Q: What does ωB97M-V//ωB97X-D3(BJ) give for gaseous AlCl(NH2)2 (name: diamidochloroaluminium) (remark: not checked against measurements)?
A: The adiabatic ionisation potential (AIP) is 9.45 eV.

Q: What does ωB97M(2) with measured sublimation enthalpies and rev-vdW-DF2's formation energy of the solid give for the reaction IrH(PF3)4(g) + 1/2 Si2H6(g) → IrSi(s) + 4 PF3(g) + 2 H2(g) (remark: the same calculation in ωB97M-V missed its lab check)?
A: The ΔH_298K for the reaction is 1.47 eV.

Task: estimate the RPBE//rev-vdW-DF2 result for the O-transfer step from adsorbed CH₃O to the Rh(211) surface, CH₃O* → CH₃* + O*.
Answer: activation barrier relative to the adsorbed reactant 1.50 eV

Q: What does detailed balance with unit sticking on r²SCAN+rVV10//rev-vdW-DF2 give for Ru(dmbd)(CO)3 adsorbed on Ru/Si-terminated CsCl-type RuSi(110) (dmbd: 2,3-dimethylbutadiene) (remark: the same calculation in rev-vdW-DF2 missed its lab check on binding energies)?
A: The log10 of the desorption rate constant in s⁻¹ at 200 °C is 7.4, the log10 of the desorption rate constant in s⁻¹ at 300 °C is 9.1 and the log10 of the desorption rate constant in s⁻¹ at 400 °C is 10.3.

Q: What does r²SCAN + T-matrix and Boltzmann transport give for substitutional manganese on the silicon site (Mn_Si) in zinc-blende SiC (defect charge +1, spin moment 2 μ_B, phonon-electron scattering not included) (remark: this method missed its lab check on dopants that give free carriers; the defect's scattering is probably a little low; leaves out scattering by the defect's spin or reorientation; may not be converged in the phonon mesh)?
A: The defect density required to reduce the lattice thermal conductivity by 10% at room temperature is 6.5e+18 per cm³ and the defect density required to reduce the lattice thermal conductivity by 50% at room temperature is 1.4e+20 per cm³.

Q: What does ωB97M-V//ωB97X-D3(BJ) give for the gas-phase ion-pair process e⁻ + Bi(OH)₂ → Bi(OH)⁺ + OH⁻ + e⁻ (remark: not checked against measurements)?
A: The thermochemical threshold at 0 K is 8.81 eV.

Task: estimate the ωB97M-V//ωB97X-D3(BJ) result for gaseous NiOBr (name: bromooxonickel).
Answer: spin multiplicity of the ground state 4

Q: What does LAK on r²SCAN geometries give for an O atom (bonded to 3 In and 1 Zn; 2.99 Å from the defect) at interstitial H (charge +1; as a hydroxyl; nearest metals Zn at 2.3 Å, Zn at 2.6 Å, In at 2.6 Å, In at 2.6 Å and Ga at 2.8 Å) in amorphous oxide with a metal composition of In:Ga:Zn = 5:1:3 (remark: such values missed their lab check; a learned potential made the glass; the sign means little, as η is near 1)?
A: The C_Q(¹⁷O) is 1.66 MHz.

Task: estimate the transition-state theory on r²SCAN-D4//PBE0-D3(BJ) result for the gas-phase reaction AlH2(tBu) → AlH3 + Me2C=CH2 (remark: not checked against measurements).
Answer: log10 of the high-pressure-limit unimolecular rate constant k∞ in s⁻¹ at 200 °C 1.6, log10 of the high-pressure-limit unimolecular rate constant k∞ in s⁻¹ at 300 °C 3.5 and log10 of the high-pressure-limit unimolecular rate constant k∞ in s⁻¹ at 400 °C 4.9

Task: estimate the transition-state theory on CCSD(T)//PBE0-D3(BJ) result for the gas-phase reaction Al(iBu)Cl2 → AlHCl2 + Me2C=CH2 (remark: not checked against measurements).
Answer: log10 of the high-pressure-limit unimolecular rate constant k∞ in s⁻¹ at 200 °C -1.8, log10 of the high-pressure-limit unimolecular rate constant k∞ in s⁻¹ at 300 °C 0.7 and log10 of the high-pressure-limit unimolecular rate constant k∞ in s⁻¹ at 400 °C 2.5

Q: What does rev-vdW-DF2 give for the reaction AlClI2* → AlClI* + I* on Al-terminated θ-CuAl2(001) (remark: this method missed its lab check)?
A: The activation barrier relative to the adsorbed reactant is 0.18 eV and the energy of the activated complex relative to the reactant in the gas phase is -1.93 eV.

Q: What does harmonic transition-state theory on RPBE//rev-vdW-DF2 give for the reaction Mo((CH3)3CN)(N(CH3)2)* → Mo(N(CH3)2)* + (CH3)3CN* on Mo(111)?
A: The decadic logarithm of the forward rate coefficient in s⁻¹ at 200 °C is -1.4, the decadic logarithm of the forward rate coefficient in s⁻¹ at 300 °C is 1.0, the decadic logarithm of the forward rate coefficient in s⁻¹ at 400 °C is 2.8 and the log10 of the reverse reaction rate per site in s⁻¹ at unit coverages and 300 °C is 5.1.